First-principles data

HISS run on PtNiAl3 [P3m1] finished: near-Fermi-level density of states (DOS, window half-width ≈ 0.4 eV) = 0.166 states/eV per atom
hybrid DFT (HSE06) run on Fr2MgF4 [I4/mmm, No. 139] finished: E_f = -3.10 eV atom⁻¹
DFT (LDA) run on Al5GaSe6 [Cm] finished: calculated band gap Eg = 1.29 eV
hybrid DFT (HSE06) run on Ti7Nb3 [C2/m], (100) surface, 13.0 Å film finished: vacuum work function = 3.75 eV
DFT (r2SCAN) run on CsKCd2Sb2 [P-3m1, No. 164] finished: atomic volume = 37.6 Å³/atom
hybrid DFT (HSE06) run on SrCaZn2Sn2 [P3m1, No. 156] (remark: doubtful: it relaxed to a cell whose proportions differ from the given one's by over 8%) finished: near-Fermi-level density of states (DOS, window half-width ≈ 0.4 eV) = 0.144 states/eV per atom
DFT (r2SCAN) run on HfTi4C2N3 [R3m, No. 160] finished: cell length a = 3.069 Å, c-axis length = 37.51 Å
MS0 run on RuPdZnGa(110) [F-43m, No. 216], 8.5 Å film finished: vacuum work function = 4.68 eV
DFT-PBEsol run on Mg2Sc3Ag [P4/mmm], Li substituting for Ag, 11.1% Li finished: near-Fermi-level density of states (DOS, window half-width ≈ 0.4 eV) = 1.094 states/eV per atom
DFT-PBEsol run on ScFeSi, (100) thin film, about 10 Å thick (on the ordered crystal's own axes), with Ni for the outermost Fe (remark: doubtful) finished: spin polarization around the Fermi energy = -7.95 %
DFT (r2SCAN) run on Ti2Co3NiSi2Ge2 [C2, No. 5] finished: E_f = -0.41 eV atom⁻¹
HSE12s run on Ge7Si4C [Cm], neutral Ge vacancy (site 2 of 7), 36-atom cell finished: near-Fermi-level density of states (DOS, window half-width ≈ 0.4 eV) = 0.105 states/eV per atom
MS-B86bl run on Zr5Si3 [P-31m] finished: near-Fermi-level density of states (DOS, window half-width ≈ 0.4 eV) = 0.496 states/eV per atom
DFT-PBEsol run on Pb5CdS3Se3 [Pmm2, No. 25], neutral cadmium interstitial, 24-atom cell, from the pure elements finished: E_f = 1.65 eV
DFT (r2SCAN) run on Nb4Mo3Rh [Pmmm, No. 47], hafnium substituting for niobium (next to 4 Mo and 4 Rh), 1 in 16 finished: near-Fermi-level density of states (DOS, window half-width ≈ 0.4 eV) = 0.621 states/eV per atom
r2SCAN+SOC run on Sc4PtZn2Ga [R-3m, No. 166], lutetium substituting for scandium (8-fold site), 1 in 16 (remark: doubtful: it includes the strain energy of another functional's geometry) finished: substitution energy = 0.14 eV